CuCrO2 [P63/mmc], +1.5% biaxial strain in the (0001) plane | DFT (r2SCAN) | net magnetization 0.75 μ_B/atom
GaBAl3O8 [Cm] | DFT-LDA | theoretical bandgap 0.00 eV
Al4Ni3Ag [P-4m2] | CHGNet 0.3.0 (machine-learned potential) | V/N 13.4 A^3/atom
PbAs [P-3m1] | r2SCAN+rVV10 | ΔH_f 0.13 eV/atom
SnZrO3 [P4mm] | DFT (r2SCAN) | V/N 14.5 A^3/atom
Ti3Ni3Si2Ge [P-6] | MACE-MPA-0 (machine-learned potential) | Hill-averaged shear modulus G_H 78.97 GPa | isotropic Young's modulus in the Voigt–Reuss–Hill (VRH) scheme 204.6 GPa | c11 238.5 GPa | c12 105.1 GPa | c13 142.2 GPa | c33 257.2 GPa
MgAgInSe2S [P1], ordering with P1 symmetry, 50% of pairs unlike | DFT (PBEsol) | relative energy vs. Cm ordering -12.93 meV atom⁻¹
ordered FeAl1.5Ga0.5 [C2] | AM05 | V/N 12.5 A^3/atom